First-principles data

According to PET-OMat-S (machine-learned potential), rock-salt YSe (Fm-3m) has a G_VRH of 17.04 GPa, a Young's modulus (Voigt–Reuss–Hill average) of 47.52 GPa, an elastic stiffness constant C11 of 179.3 GPa, an elastic stiffness constant C12 of 22.34 GPa, an elastic stiffness constant C44 of 1.20 GPa and a Poisson's ratio (Voigt–Reuss–Hill average) of 0.394.
According to r2SCAN, FeMoF6 (R-3) (on the lattice of CuMoF6) has a DOS within ~0.2 eV of EF of 0.740 states/eV per atom, a DOS spin polarization near EF of 7.49 % and a max. atomic spin moment ms of 3.997 μB.